Computed values

1. HfTi2O6 (C222): SevenNet-l3i5 (machine-learned potential) ΔE_f -3.1 eV per atom
2. ordered InTe0.5S0.5 (Fmmm), +3% biaxial strain in (010), no Poisson relaxation: r2SCAN avg. NN distance r_NN 2.868 angstrom, shortest bond length from Te to its first coordination sphere 2.842 angstrom, distance from tellurium to the furthest atom in its first coordination sphere 2.842 angstrom
3. RuNi2Cu2 (C2/m), +3% biaxial strain in the (100) plane: CHGNet 0.3.0 (machine-learned potential) total energy per atom referenced to zero strain 10.22 meV/atom, average in-plane normal stress (+ tensile, − compressive) 3.885 GPa
4. NaAuH2O2 (Pm): SCAN density of electronic states g(E) within roughly 0.2 eV on either side of the Fermi level 0.104 states/eV per atom